Simulation summary

HISS predicts that near-interfacial V_O defect with one F atom added, a-Al<sub>2</sub>O<sub>3</sub> on a-In<sub>3</sub>GaZn<sub>2</sub>O<sub>8</sub> (2.6 Å into the amorphous In3GaZn2O8 from interface 1) (remark: one site in one model; shallow levels aren't counted) has a stable defect charge from VBM to CBM of amorphous In<sub>3</sub>GaZn<sub>2</sub>O<sub>8</sub> of 1 e. r2SCAN gives Sc substituting for Al at the coincidence interface of Al3Sc(111) with Si-terminated 3C-SiC(111) (substituting on the most open Al site, one antisite atom per 1.16 nm², matched at 4:13 surface cells, rotated by 13.9°, SiC strained by 4.1% and 4.1%) (remark: not checked against measurements; an idealized interface, with no sites tried inside the SiC) an E<sub>seg</sub> relative to a substitutional site in bulk Al<sub>3</sub>Sc (negative if bound) of -0.76 eV. optB88-vdW//rev-vdW-DF2 gives cyclo[CCCH<sub>2</sub>CHCHCCHCH]_ad + O_ad → cyclo[CCCHCHCCHCHCH]_ad + OH_ad on the (111) surface of Rh (remark: the same calculation in rev-vdW-DF2 missed its lab check) a reaction barrier referenced to the separately adsorbed reactants of 1.21 eV. RPBE//r2SCAN+rVV10 predicts that the etch step CH3F(g) → CH3 (on 1 O) + F (on 2 Sr) (CH3F breaking its C-F bond) on bare tetragonal SrTiO3(001), SrO-ended (1.21 nm² cell) (remark: not checked against measurements) has an adsorption energy before reaction (negative if bound) of -0.03 eV and an energy change from the separated reactants to the product of -1.34 eV. DD-r2SCAN predicts that a nearest-neighbor V<sub>In</sub>–Sn<sub>In</sub> pair in InGaZnO<sub>4</sub> in P2/m (with its cations ordered, in its lowest form at each charge) (remark: not checked against measurements) has a lowest principal value of the force dipole tensor at defect charge q = -2, Fermi level at the top of the valence band (positive when it dilates the crystal) of -4.3 eV, a median eigenvalue of P<sub>ij</sub> for q = -2 and E<sub>F</sub> = E<sub>v</sub> (positive = lattice expansion) of -1.8 eV and a largest eigenvalue of the defect force-dipole tensor at charge -2, with the Fermi level at the valence band edge (positive when the defect expands the lattice) of 0.2 eV. r2SCAN+rVV10 predicts that the reaction Ta-O + H2O → Ta-OH + H-O of one molecule with one Ta-O bond in glassy Ta<sub>2</sub>O<sub>5</sub> (at one 2.05 Å bond picked as typical, with the attacked Ta bonded to 6 O, and the leaving O to 3 Ta at angles of 108° and 124° to the bond) (remark: barely checked against measurements; a learned potential made the glass; other bonds change too; probably about 0.2 eV too low, to judge by coupled cluster on molecules; the search is unsure in glasses with a metal; the attacked bond doesn't fully break; a higher saddle may lie on the way) has a transition state energy E<sub>TS</sub> (referenced to the free gas and pristine glass) of 1.03 eV and a barrier height from the molecule's lowest-energy configuration adjacent to the bond of 0.88 eV. transition-state theory on optB88-vdW//r2SCAN+rVV10 predicts that the reaction O-H* + Zr(NMe2)4 → O-Zr(NMe2)3* + HNMe2 (with further changes of bonds; Zr(NMe2)4 = tetrakis(dimethylamido)zirconium) on amorphous SiO<sub>2</sub> with 4.1 OH/nm² (1.45 nm² cell, gas at 10 Pa) (remark: r2SCAN+rVV10 missed its lab check on sticking probabilities; an upper limit; no saddle was found; one patch of a glass that a learned potential made; the slab has a lower form) has a log10 of the reaction probability at 250 °C of 0.0. ωB97X-D3(BJ) predicts that gaseous SiCl3(dmp)⁻ (doublet, anion of: trichloro(3-dimethylaminopropyl)silane) has an angle subtended at Si by C and N of 78 degrees, a θ<sub>min</sub>(Cl–Si–Cl) of 95 degrees, a widest Cl–Si–Cl angle of 163 degrees, a θ<sub>min</sub>(Cl–Si–N) of 83 degrees and a widest Cl–Si–N angle of 177 degrees.